Computed values

- Sr3Nb2O7 (space group I4/mmm): r2SCAN (remark: has imaginary modes) most imaginary phonon frequency -58 cm-1
- monoclinic Cd(BF$_{4}$)F (space group C2/c): r2SCAN (remark: has imaginary modes) most imaginary phonon frequency -21 cm-1, highest phonon frequency 1160 cm-1, highest longitudinal phonon frequency at gamma 1160 cm-1
- La3Cr2N6 (space group I4/mmm): r2SCAN (remark: has imaginary modes) most imaginary phonon frequency -370 cm-1, highest phonon frequency 639 cm-1
- Sc3SbO7 (space group C2221): r2SCAN (remark: has imaginary modes) most imaginary phonon frequency -104 cm-1, highest phonon frequency 880 cm-1